First-principles data

| Compound | Symmetry | Case | Theory | Remark | Result |
|---|---|---|---|---|---|
| Ca5MoN5 | Pbcm | - | r²SCAN | - | ΔE_hull 8 meV atom⁻¹ |
| SrCa2O3 | P-3m1 | interstitial Ca, in the growth that favours it most | r2SCAN with HSE06 band edges | further charges may be stable | formation energy with the Fermi level at midgap 2.82 eV |
| Fe5NiPt6 | Cmmm, No. 65 | - | r2SCAN + SOC | - | local orbital moment on Ni for spin quantisation along the c axis 0.044 μB; Ni orbital moment for magnetization along the b axis 0.042 μB |
| YbNiIr | Imma, No. 74 | 193Ir Mössbauer spectrum | r²SCAN | - | Ir quadrupole splitting -3.58 mm/s; Ir-site Vzz -23.0 ×10²¹ V/m²; Ir quadrupolar asymmetry parameter ηQ 0.24 |
| Ba2LaNbO6 | C2/m, No. 12 | substitutional Cr on the Nb site, in the growth that favours it most | r2SCAN with HSE06 band edges | - | formation energy with the Fermi level at midgap 1.35 eV |
| Ti2CrPd9 | P4/mmm, No. 123 | - | r2SCAN + SOC | - | local orbital moment on Cr for spin quantisation along the c axis -0.016 μB; orbital magnetic moment of chromium with spins along the a axis -0.006 μB |
| BiIrBr6 | C2, No. 5 | - | r2SCAN+rVV10 | - | magnitude of e²qQ/h at the Ir site 42.8 MHz; highest-frequency Ir NQR line 24.6 MHz |
| InGaO3 (11-20) (P6_3/mmc) on RbGeI3 (100) (Pm-3m) | - | - | r2SCAN+rVV10 | - | work of separation 1.13 J m-2; closest atomic contact across the interface 2.00 Å; dipole potential step across the interface -2.44 eV |